Computed values

CaScBiTe2Se2 (P2/m), on the lattice of CaYScTe2Se2 by optB88-vdW => orientationally averaged effective hole mass (harmonic average) 0.451 m0
Sr3Bi2O8 (R-3m), on the lattice of Sr3V2O8 by DFT (PBE) => orientationally averaged effective hole mass (harmonic average) 0.554 m0
SnSiO₄ (P2, #3) by DFT (LDA) => orientationally averaged effective hole mass (harmonic average) 4.553 m0
CsRbCl2 (P4/mmm) by RPBE (remark: doubtful) => orientationally averaged effective hole mass (harmonic average) 1.769 m0
ScInAlGaN4 (Imma), -0.8% biaxial strain in the (010) plane by DFT (PBEsol) (remark: doubtful: the k-points may have missed a band edge, or a crossing of bands) => orientationally averaged effective hole mass (harmonic average) 0.635 m0
InGaAlP₃ (P3m1, #156) by LAK => orientationally averaged effective hole mass (harmonic average) 0.369 m0
K2Au2I3F3 (Fmm2) by DFT (PBE) => orientationally averaged effective hole mass (harmonic average) 1.010 m0
LiGaC (P6₃/mmc, #194) by MS2 => orientationally averaged effective hole mass (harmonic average) 0.317 m0, modulus of rigidity (Hill average) 42.73 GPa, aggregate Young's modulus Y (VRH) 108.8 GPa, c11 277.6 GPa, c12 169.9 GPa
MgCdZn2Si2O8 (C2), -0.5% biaxial strain in the (010) plane by DFT (r2SCAN) (remark: doubtful) => orientationally averaged effective hole mass (harmonic average) 2.845 m0
HfZrBr₈ (P2, #3), in the HfZrCl₈ lattice by PBE+D3(BJ) => orientationally averaged effective hole mass (harmonic average) 0.711 m0
MgZn₆O₇ (Imm2, #44) by DFT (PBE) => orientationally averaged effective hole mass (harmonic average) 0.517 m0
Pb₃ZrTi₂O₉ (P4mm, #99), biaxially strained by -3% in the (001) plane by DFT (PBEsol) => orientationally averaged effective hole mass (harmonic average) 0.491 m0, energy relative to the unstrained structure 9.403 meV per atom, half-trace of the in-plane stress tensor (compression negative) -3.356 GPa